Simulation summary

rocksalt niobium carbide, (001)-plane biaxial strain: +1.6% by PBEsol -> lowest optical phonon at the zone centre (negative if imaginary) 489.9 cm⁻¹
potassium cobalt fluoride [No. 123], -3% uniaxial deformation along [100], cell otherwise fixed by AM05 -> net magnetic moment 0.00 μB/atom
Al<sub>3</sub>Zr<sub>4</sub>C<sub>6</sub> [No. 194], under an applied pressure of 10 GPa by r²SCAN -> change in volume -4.295 %
CuInSe2 [P-4m2], at 0.5 GPa by PBEsol (remark: doubtful) -> lowest optical phonon at the zone centre (negative if imaginary) 35.57 cm⁻¹